{"formula": "ordered K0.25Li1.75O", "sg": "P-43m, No. 215", "xc": "MACE-MPA-0 (machine-learned potential)", "highest Γ-point phonon frequency of the simulation cell [cm^-1]": 583.2}
{"formula": "As1 Ca1 Cd1 N1 Zn1", "sg": "P21/m, No. 11", "xc": "PET-MAD-S 1.6 (machine-learned potential)", "highest Γ-point phonon frequency of the simulation cell [cm^-1]": 602.6}
{"formula": "Fr2NiH2F2", "sg": "Fmmm", "xc": "PET-MAD-S 1.6 (machine-learned potential)", "remark": "doubtful: it relaxed to a cell whose proportions differ from the given one's by over 8%", "highest Γ-point phonon frequency of the simulation cell [cm^-1]": 1785, "E_mix (ref. Fr2NiH4 and Fr2NiF4, both I4/mmm) [meV/atom]": 8.383}
{"formula": "Ni4 Pd3 Pt1 Sn8", "sg": "I4mm, No. 107", "xc": "PET-OMat-S (machine-learned potential)", "highest Γ-point phonon frequency of the simulation cell [cm^-1]": 206.2}